Computed values

We ran GGA-PBEsol on the (1 1 0) In4SnTe5 surface (I4/mmm, #139) (12.4 Å thick film) and found that its surface energy per unit area is 0.23 J m-2.
We ran HSE06 hybrid DFT on the (11-20) CsScMnBr6 surface (P312, #149) (10.2 Å thick film) and found that its calculated band gap is 3.92 eV.
When Ga3NPSb (Imm2) is calculated with PET-MAD-S 1.6 (machine-learned potential), the formation energy from the elements is -0.13 eV/atom.
When Nb substituting for Ta in TaPtSe3Te (Cm) (16.7% Nb) is calculated with DFT-LDA, the electronic density of states near the Fermi level (within about 0.4 eV) is 0.486 states/eV per atom.
We ran DFT-LDA on HfZrN2O (I4mm, #107) (remark: doubtful) and found that its electron effective mass m* is 0.32 m0.
We ran r²SCAN+D3(BJ) on the (1 0 0) BaAl2Te4 surface (P4/nbm, #125) (12.7 Å thick film) and found that its ionisation energy is 5.71 eV.
We ran r2SCAN meta-GGA on Hg on the Zn site (9-fold site) in Y3Zn4Al7 (C2/m, #12) (1/12 substitution) and found that its substitution energy E_sub is 0.31 eV.
When the (11-20) NaLiO2 surface (P63/mmc, #194) (8.2 Å thick film) is calculated with WC, the ionisation energy is 3.35 eV.
We ran r2SCAN meta-GGA on Rb on the Ba site (12-fold site) in Ba4As (R-3m, #166) (1/28 substitution) and found that its lattice constant a is 9.293 Å, its c is 11.38 Å, its doped-site bond distance d_avg, averaged over the 12 nearest neighbours is 4.684 Å and its relative change in mean atomic volume is 0.313 %.
When a neutral Se monovacancy (next to 3 Cd and 1 Mg) in MgCd4S3Se2 (P1, #1) (supercell size: 30 atoms, reference: pure elements) is calculated with r2SCAN meta-GGA, the defect formation energy is 3.17 eV.
When Au on the In site in Ti3In (Pm-3m, #221) (1/8 substitution) is calculated with rev-vdW-DF2, the electronic density of states near the Fermi level (within about 0.4 eV) is 1.328 states/eV per atom.
When the neutral Ag self-interstitial in Ag11CuSn3Sb (Pmm2, #25) (supercell size: 32 atoms, reference: pure elements) is calculated with r2SCAN meta-GGA, the defect formation energy is 1.38 eV.
When LaRhGe2 (Cmcm, #63) is calculated with vdW-DF2 (remark: doubtful: it includes the strain energy of another functional's geometry), the formation energy from the elements is -0.61 eV/atom.
We ran HSE06 hybrid DFT on a free-standing 2D crystal of CaMnCl6 (C2, #5) (2-layer-thick film) and found that its net magnetic moment μ is 0.38 μB per atom.
We ran HSE06 hybrid DFT on Ca on the Ba site in BaNb4O6 (P4/mmm, #123) (1/4 substitution) and found that its electronic density of states near the Fermi level (within about 0.4 eV) is 0.163 states/eV per atom.
When the (1 1 0) MoMnFeAl surface (F-43m, #216) (4.1 Å thick film) is calculated with r2SCAN meta-GGA (remark: doubtful), the work function φ is 4.78 eV.